Computed values

* AlBN2 in Cm, No. 8, (0 1 0) slab, 5.3 Å film: HSE06@PBE electron affinity (EA) 2.76 eV
* potassium iodide, (001) slab, about 10 Å thick, with Na for the outermost K: HSE06 electron affinity (EA) 2.34 eV
* KCaCO3F, (11-20) slab, about 8 Å thick, with S for the outermost O: r2SCAN+rVV10 electron affinity (EA) 1.89 eV
* antimony telluride in R-3m, No. 166, nanosheet, 3 layers: PBE+D3(BJ) electron affinity (EA) 4.29 eV
* cinnabar-type mercury telluride, (10-10) slab, 6.9 Å film: HSE06@PBE electron affinity (EA) 3.95 eV; vs observed: HgTe (F-43m): electron affinity = 5.5 eV
* cadmium orthosilicate in Pbam, No. 55, (0 1 0) slab, 4.9 Å film: HSE06+D4 electron affinity (EA) 3.87 eV
* CsKSe in F-43m, No. 216, (1 1 0) slab, 8.5 Å film: AM05 electron affinity (EA) 1.59 eV
* wurtzite magnesium oxide, (11-20) slab, 5.0 Å film: HSE06 electron affinity (EA) 2.20 eV; vs observed: MgO (rocksalt, Fm-3m): electron affinity = 0.85 eV (300 K)
* BiSbTe3 in R3m, No. 160, nanosheet, 2 layers: PBE+D3(BJ) (remark: doubtful) electron affinity (EA) 4.31 eV
* SnGeSi in P3m1, No. 156, (11-20) slab, 6.2 Å film, hydrogen-capped: r2SCAN+rVV10 electron affinity (EA) 3.21 eV
* In2GaSb3 in Imm2, No. 44, (1 0 0) slab, 4.5 Å film: r²SCAN electron affinity (EA) 3.76 eV
* SnBeS2 in Cm, No. 8, nanosheet, 3 layers: LDA (remark: doubtful) electron affinity (EA) 4.87 eV
* Ge2STe in Cm, (010) surface, 10.1 Å film: GGA-PBE electron affinity (EA) 4.11 eV
* rock salt thallium bromide, (0 0 1) slab, 16.9 Å film: optB88-vdW electron affinity (EA) 3.17 eV
* RbLiS in P4/nmm, No. 129, (1 0 0) slab, 13.1 Å film: GGA-PBEsol electron affinity (EA) 1.54 eV
* silica in Pna21, No. 33, (0 1 0) slab, 10.7 Å film: GGA-PBEsol electron affinity (EA) 4.52 eV; vs observed: SiO2 (amorphous): electron affinity = 0.9 eV (298 K)
* BiSbSTe2, nanosheet: HSE06@PBE electron affinity (EA) 4.22 eV
* KO3Cl, (010) slab, about 11 Å thick, with Se for the outermost O: GGA-PBEsol electron affinity (EA) 3.60 eV
* wurtzite GaAs in P63mc, (11-20) surface, 10.2 Å film: r2SCAN+D4 electron affinity (EA) 3.79 eV; vs observed: GaAs (F-43m): electron affinity = 4 eV (clean surface, approximate value)
* gallium phosphate in I-4, No. 82, (1 0 0) slab, 7.4 Å film: HSE06@PBE electron affinity (EA) 4.88 eV
* copper indium oxide in R3m, No. 160, (11-20) slab, 3.5 Å film: vdW-DF-cx electron affinity (EA) 4.49 eV
* Ga2TeSe, nanosheet: GGA-PBE (remark: doubtful) electron affinity (EA) 4.34 eV
* Bi2Sb4Te9, neutral Te monovacancy (site 8 of 9) in a sheet, 30-atom cell: PBE+D3(BJ) electron affinity (EA) 4.29 eV
* Mg2Zn3Te5 in R3m, No. 160, (0 1 0) slab, 4.4 Å film: PBE+D3 electron affinity (EA) 2.81 eV
* B3AlP2As2 in Cm, No. 8, (0 1 0) slab, 6.8 Å film: GGA-PBE electron affinity (EA) 4.79 eV
* diaspore (HAlO2), (1 1 0) slab, 4.1 Å film: HSE06 electron affinity (EA) 2.21 eV
* Sn4GeS3Te2 in R3m, No. 160, (0 1 0) slab, 6.2 Å film: r²SCAN electron affinity (EA) 4.13 eV
* alpha-cristobalite-like carbon dioxide, (0 0 1) slab, 4.2 Å film: GGA-PBE electron affinity (EA) 3.81 eV
* antimony trisulfide in Pnma, No. 62, nanosheet, 1 layer: HSE06@PBE (remark: doubtful: the step to a band edge, which was taken from another method's bands, may not hold here) electron affinity (EA) 3.96 eV
* CdHgS2 in Pmn21, No. 31, (1 0 0) slab, 6.3 Å film: GGA-PBE electron affinity (EA) 4.34 eV
* ScAlO3 in R3c, (11-20) surface, 7.6 Å film: GGA-PBE electron affinity (EA) 2.87 eV
* BeZn2S2Se in P3m1, No. 156, (11-20) slab, 5.6 Å film: PW91 electron affinity (EA) 3.76 eV